DFT results

SCAN+rVV10 gives Cd5HgS4Se2 (P-3m1) (remark: doubtful) a density of states within about 0.4 eV of the Fermi energy of 0.220 states/eV per atom.

DFT (r2SCAN) gives Sc2Au2CuAg (I4/mmm) a density of states within about 0.4 eV of the Fermi energy of 0.345 states/eV per atom, a maximum zone-centre vibrational frequency of the computational cell of 245.5 cm⁻¹ and a mixing energy relative to ScAuAg and ScAuCu in the P4/mmm structure of 13.70 meV per atom.

vdW-DF3-opt1 predicts that Ba2Au4ZnGaIn2 (C222) has a density of states within about 0.4 eV of the Fermi energy of 0.548 states/eV per atom.

rev-vdW-DF2 predicts that Ca3W2N6 (I4/mmm) has a density of states within about 0.4 eV of the Fermi energy of 0.099 states/eV per atom.

vdW-DF3-opt1 gives Zn3IrSn8 (Pm-3m) a density of states within about 0.4 eV of the Fermi energy of 0.507 states/eV per atom.

r²SCAN+SOC gives Sn2Si3 (R3m) a density of states within about 0.4 eV of the Fermi energy of 0.038 states/eV per atom.

r²SCAN+rVV10+SOC predicts that MgPtIn (F-43m) has a density of states within about 0.4 eV of the Fermi energy of 0.417 states/eV per atom.

DFT (PBEsol) gives VGa (P21/m) a density of states within about 0.4 eV of the Fermi energy of 0.627 states/eV per atom.

LAK gives CuAuSn (P42/mmc) a density of states within about 0.4 eV of the Fermi energy of 0.338 states/eV per atom.

DFT (LDA) gives Nb3Cu2AuZn6 (Cmmm) a density of states within about 0.4 eV of the Fermi energy of 0.406 states/eV per atom.

vdW-DF-cx predicts that MoTe3S8 (R-3m) has a density of states within about 0.4 eV of the Fermi energy of 0.394 states/eV per atom and a maximum atom-resolved spin moment of 0.000 μB.

r²SCAN+rVV10 gives V2Cr3 (I4/mmm) a density of states within about 0.4 eV of the Fermi energy of 0.749 states/eV per atom.

WC predicts that Fe3RuSi4 (Im-3m) (remark: doubtful: the average over energy may be far from the value at the Fermi level itself, and can even change the other way) has a density of states within about 0.4 eV of the Fermi energy of 0.361 states/eV per atom.

HISS gives In3N2P (P3m1) (ε_[11-20] = +1%, uniaxial) a density of states within about 0.4 eV of the Fermi energy of 0.036 states/eV per atom, an energy difference ΔE with respect to the unstrained lattice of 0.790 meV per atom and a σ (uniaxial, tension positive) of 1.378 GPa.

OFR2 gives Ti4Co7Ni (P2/m) (at 20 GPa) a density of states within about 0.4 eV of the Fermi energy of 1.229 states/eV per atom.

hybrid DFT (HSE06) gives L11 CuNi (remark: doubtful) a density of states within about 0.4 eV of the Fermi energy of 0.186 states/eV per atom, a spin polarization around the Fermi energy of 28.88 %, a maximum zone-centre vibrational frequency of the computational cell of 262.2 cm⁻¹ and a maximum atom-resolved spin moment of 1.159 μB.